Crystal & Symmetry & Functional & Result \\
\hline
TlMgCrF6 & Ima2 & r2SCAN+U & d$_{NN}$(Cr–F) 1.89 Å; d$_{NN}$(Mg–F) 1.96 Å; d$_{NN}$(Tl–F) 2.74 Å \\
LiPuN2 & I41/amd & DFT-r2SCAN & ω$_{p}$ 1.04 eV; rms electron group velocity at E$_{F}$ 1.41 ×10⁵ m/s; ρ·λ 71.2 ×10⁻¹⁶ Ω m²; minimum plasma frequency 0.97 eV; maximum plasma frequency 1.07 eV; resistivity × MFP along the best axis 66.8 ×10⁻¹⁶ Ω m² \\
LaBi2TaO7 & Imma & DFT-r2SCAN & d$_{NN}$(Ta–O) 1.97 Å; d$_{NN}$(Bi–O) 2.32 Å; d$_{NN}$(La–O) 2.34 Å \\
CaRh$_{4}$Zn$_{8}$ & I4/mmm, no. 139 & DFT-r2SCAN & volume-specific absorption cross-section σ$_{abs}$/V of a small sphere in H₂O (400–700 nm) 23 μm²/μm³; volume-specific absorption cross-section σ$_{abs}$/V of a small sphere in H₂O (700–1350 nm) 5.7 μm²/μm³ \\
Rh$_{2}$Ir & P$\bar{3}$m1, no. 164 & DFT-r2SCAN & reflectance at 450 nm 77 %; reflectance at 550 nm 81 %; reflectance at 633 nm 80 %; reflectance at 650 nm 80 % \\
Sc$_{4}$AgZnAl$_{2}$ & R$\bar{3}$m, no. 166 & DFT-r2SCAN & mean Bader charge on scandium atoms 1.41 e; mean Bader charge on silver atoms -1.48 e; mean Bader charge on zinc atoms -1.24 e; mean Bader charge on aluminum atoms -1.47 e \\
NbMnNiPt & Pmmm, no. 47 & DFT-r2SCAN & reflectance at 450 nm 61 %; reflectance at 550 nm 60 %; reflectance at 633 nm 60 %; reflectance at 650 nm 61 % \\
C$_{3}$H$_{8}$S$_{2}$ & P2$_{1}$/c, no. 14 & r2SCAN+rVV10 & mean Bader charge on carbon atoms -0.17 e; mean Bader charge on hydrogen atoms 0.07 e; mean Bader charge on sulfur atoms -0.01 e \\